Calculated properties

ordered AlAs0.75Sb0.25 (space group Cm)
functional: GGA-PBEsol
remark: without LO-TO splitting
highest-frequency Γ mode without LO–TO splitting: 360 cm⁻¹

ordered Zn0.5Hg0.5Te (space group P-4m2)
functional: GGA-PBEsol
atomic volume: 31.0 Å3/atom

AlSn2N (space group P63/mmc)
functional: PET-OMAD-S (machine-learned potential)
compression modulus: 66 GPa

Co3S4 (space group Fd-3m), -0.75% biaxial strain in the (110) plane
functional: r²SCAN
DOS within ~0.4 eV of EF: 0.643 states/eV per atom

MnPtAgGe (space group F-43m)
functional: LDA
net magnetic moment μ: 0.99 Bohr magnetons per atom

ordered MoS1.5Se0.5, ultrathin sheet
functional: r²SCAN
remark: doubtful
IP: 5.74 eV

ordered In0.5Al0.5N (space group P3m1), +1% (0001) biaxial strain, out-of-plane dimension fixed
functional: PET-OMAD-S (machine-learned potential)
E(ε) − E(0): 3.004 meV/atom
avg. in-plane stress (+ = tension): 3.618 GPa

B2 CuZr, (111) plane strained biaxially by +2%
functional: GGA-PBE
theoretical Eg: 0.00 eV

Al4In4Sb5As3 (space group P3m1)
functional: GGA-PBE
atomic volume: 30.7 Å3/atom

Mo2ReS5Se, ultrathin sheet
functional: GGA-PBEsol
remark: doubtful: the average over energy may be far from the value at the Fermi level itself, and can even change the other way
DOS within ~0.2 eV of EF: 0.462 states/eV per atom

RuRhAl2 (space group P4/mmm), -2% [110] uniaxial strain
functional: GGA-PBE
atomic volume: 13.4 Å3/atom

CuO (space group P42/mmc), +2.4% strain along the [001] axis, no transverse cell relaxation
functional: LAK
DOS within ~0.2 eV of EF: 0.554 states/eV per atom
average electron speed at the Fermi level: 2.952 10⁵ m/s
E(ε) − E(0): 6.070 meV/atom
σ (uniaxial, tension positive): 7.927 GPa

ordered Ge0.3Si0.7 (space group Cm), applied [001]–[010] shear of +3%
functional: GFN1-xTB (tight binding)
theoretical Eg: 0.29 eV
measured: Ge0.3Si0.7 (alloy, amorphous): optical gap = 1.55 eV (film, hydrogenated (a-Si1-xGex:H), glow discharge)

argutite (GeO2), +1.6% strain along the [100] axis, no transverse cell relaxation
functional: HSE06@PBE
theoretical Eg: 2.81 eV
measured: unstrained GeO2 (rutile, P42/mnm): band gap = 4.6 eV

SnReS3Se (space group P3m1)
functional: PBE+D3(BJ)
atomic volume: 20.2 Å3/atom

HfTa3Si4 (space group Pmma)
functional: GGA-PBE
DOS within ~0.4 eV of EF: 0.396 states/eV per atom